Simulation summary

With RPBE, we obtain for a Si dangling bond with three Si back-bonds in the near-interface region of Si(001) covered by HfSiO$_{4}$ (0.5 Å into the Si from interface 2, the lower (001) face of Si against HfSiO4, total charge 0, reaction: Si• + H2O → Si-OH + H) (remark: one path at one site in one model; the released atom ends up bonded, not free; an end point may not be fully relaxed; more than one step, with one saddle converged; not checked against measurements) an energy of the transition state with respect to the neutral dangling bond plus free H$_{2}$O of 1.22 eV.
Calculations on a threefold-coordinated Si atom with one dangling bond and three Si neighbours, near the interface between SiO$_{2}$ and Si(001) (model no. 3) (0.8 Å into the Si from interface 2, total charge 0, reaction: Si• + H2O → Si-OH + H) with r2SCAN+rVV10 (remark: one path at one site in one model; the bonds that change differ from those named; the released atom ends up bonded, not free; an end point may not be fully relaxed; not checked against measurements) yield an energy of the transition state with respect to the neutral dangling bond plus free H$_{2}$O of 0.58 eV.